Compound	Symmetry	Method	Result
monoclinic C12H10Br2FeN2O6	#14	r2SCAN+rVV10	electron mass 18° off the c-axis 5.2 m_e; electron effective mass along the b axis 6.7 m_e; effective mass of electrons at an angle of 18° to the normal of the (100) plane 13 m_e
orthorhombic KNb3O8	#59	r²SCAN	electron effective mass along the a axis 0.60 m_e; electron effective mass along the b axis 0.89 m_e